Computed values

r2SCAN predicts that rutile GeO2:W (P42/mnm) with W_Ge on 4.17% of Ge sites, 1.5×10²¹ cm⁻³ (periodic array of neutral dopants, at the undoped r2SCAN lattice, a competing form, site symmetry mmm) (remark: not checked against measurements) has an energy relative to the preferred form with site symmetry mmm of 0.230 eV, a mean nearest-neighbor distance of W of 1.964 Å, a shortest nearest-neighbor distance of W of 1.948 Å, a longest nearest-neighbor distance of W of 1.972 Å and a displacement of W from the lattice site of 0.00 Å.